With PBE, we obtain for a Fe-on-Co substitution (site 2 of 2) in Co₃NiSi₈ in Pmmm, No. 47 (1 in 6) (remark: doubtful: it includes the strain energy of another functional's geometry) a substitution energy of 0.55 eV.
Calculations on a P-on-Se substitution (site 1 of 6) in NbW₃S₂Se₆ in P3m1, No. 156 (1 in 18) with r2SCAN+D3(BJ) yield a substitution energy of 1.36 eV.
With PBEsol, we obtain for a W-on-Ti substitution in HfZrTiN₃ in P3m1, No. 156 (1 in 4) a substitution energy of 3.33 eV.
Calculations on a Hf-on-Sc substitution (site 1 of 3) in Sc₅AlN₆ in C2/m, No. 12 (1 in 15) with PW91 (remark: doubtful: it includes the strain energy of another functional's geometry) yield a substitution energy of -0.32 eV.
Calculations on an As-on-C substitution (site 5 of 5) in Sn₆C₅Ge in P3m1, No. 156 (1 in 15) with LDA (remark: doubtful: it includes the strain energy of another functional's geometry) yield a substitution energy of -0.13 eV.
With PBE, we obtain for a Pb-on-Al substitution (site 2 of 3) in GaAl₆ in R-3m, No. 166 (1 in 24) (remark: doubtful: it includes the strain energy of another functional's geometry) a substitution energy of 1.75 eV.
With PBEsol, we obtain for an Al-on-Ge substitution (site 1 of 2) in Ge₅SiN₈ in I-4, No. 82 (1 in 10) a substitution energy of -1.26 eV.
With PBEsol, we obtain for Si substituting for Ga in calcite-type GaBO3 in R-3c (1 in 8) a substitution energy of 0.94 eV.
Calculations on a Bi-on-Ge substitution (site 1 of 4) in GeSi₂ in P3m1, No. 156 (1 in 12) with LDA yield a substitution energy of 1.64 eV.
Calculations on a Mn-on-Ni substitution in Co₃NiSi₄ in R3, No. 146 (1 in 4) with PBE yield a substitution energy of -0.18 eV.
With r2SCAN, we obtain for a Pb-on-Al substitution in CoAgAl₂ in P4/mmm, No. 123 (1 in 16) a substitution energy of 2.56 eV.
With MACE-MPA-0 (machine-learned potential), we obtain for a Ga-on-Si substitution (site 2 of 2) in Si₄Ge₃C in R3m, No. 160 (under +3% of biaxial strain in the (111) plane, 1 in 16) a substitution energy of -0.07 eV.
With PBEsol, we obtain for a Pd-on-Rh substitution in Li₄RhH₄ in I4/m, No. 87 (1 in 4) a substitution energy of 0.31 eV.
With LAK, we obtain for Se substituting for Cl in RbCl in R-3m (under +1% of biaxial strain in the (111) plane, 1 in 16) (remark: doubtful: it includes the strain energy of another functional's geometry) a substitution energy of 3.68 eV.
With MACE-MPA-0 (machine-learned potential), we obtain for N substituting for C in LiC6 in Cmmm (1 in 24) a substitution energy of 0.69 eV.
With PBEsol, we obtain for an In-on-Si substitution (site 1 of 2) in MgZnSi₂O₆ in R3, No. 146 (1 in 8) a substitution energy of 6.79 eV.
With MACE-MPA-0+D3(BJ) (machine-learned potential), we obtain for Te substituting for Se in Cd3S2Se in C2 (1 in 4) a substitution energy of 0.64 eV.
Calculations on V substituting for Ti (site 1 of 2) in HfTi3O8 in Cmmm (1 in 6) with WC yield a substitution energy of 2.39 eV.
With r2SCAN+rVV10, we obtain for a Bi-on-Pb substitution in PbMgSeTe in R3m, No. 160 (1 in 7) a substitution energy of 1.54 eV.
With vdW-DF-C09, we obtain for a Sb-on-Pb substitution (site 1 of 3) in Pb₃GeSi₃C₅ in P3m1, No. 156 (1 in 9) (remark: doubtful: it includes the strain energy of another functional's geometry) a substitution energy of -0.30 eV.
Calculations on a B-on-C substitution (next to 2 Hf and 4 Ta) in HfTa₃C₄ in Pm-3m, No. 221 (1 in 16) with SevenNet-l3i5 (machine-learned potential) yield a substitution energy of 0.55 eV.
Calculations on Sb substituting for Se (site 1 of 2) in Mo2SSe2Te in P3m1 (1 in 8) with r2SCAN (remark: doubtful: it includes the strain energy of another functional's geometry) yield a substitution energy of 2.05 eV.
With PBE, we obtain for a P-on-Si substitution (site 5 of 5) in SnSi₅C₆ in P3m1, No. 156 (1 in 15) a substitution energy of 2.17 eV.
With LDA, we obtain for Bi substituting for As (site 4 of 5) in Ga3Al2As5 in Cm (1 in 15) (remark: doubtful: it includes the strain energy of another functional's geometry) a substitution energy of 1.16 eV.
With PW91, we obtain for a Zn-on-Co substitution in CoNiAl₂ in P4/mmm, No. 123 (1 in 8) (remark: doubtful: it includes the strain energy of another functional's geometry) a substitution energy of 1.52 eV.
Calculations on a Cu-on-Ge substitution in GeSb₂S₂Te₂ in R3m, No. 160 (1 in 4) with PET-OMAD-S (machine-learned potential) (remark: doubtful: it includes the strain energy of another functional's geometry) yield a substitution energy of 0.72 eV.
With LDA, we obtain for P substituting for S (site 2 of 7) in W4S7Te in P3m1 (1 in 21) (remark: doubtful: it includes the strain energy of another functional's geometry) a substitution energy of 1.58 eV.
Calculations on a Ni-on-Li substitution (site 1 of 2) in Li₂TaNbO₆ in R3, No. 146 (1 in 8) with PBE yield a substitution energy of 4.22 eV.
Calculations on a Li-on-Zn substitution in Ag₆ZnSi in Pmm2, No. 25 (1 in 4) with PBE yield a substitution energy of -0.80 eV.
With PBE+D3(BJ), we obtain for Si substituting for Al (5-fold site) in LaAgAl3 in I4mm (1 in 27) (remark: doubtful: it includes the strain energy of another functional's geometry) a substitution energy of -0.29 eV.
With PBE, we obtain for a Sb-on-Ge substitution in GeSi₁₁ in P3m1, No. 156 (1 in 4) (remark: doubtful: it includes the strain energy of another functional's geometry) a substitution energy of 1.25 eV.
Calculations on a N-on-O substitution (site 3 of 3) in low-temperature Li₃AsO₄ (1 in 16) with PBE+D3 (remark: doubtful: it includes the strain energy of another functional's geometry) yield a substitution energy of 4.94 eV.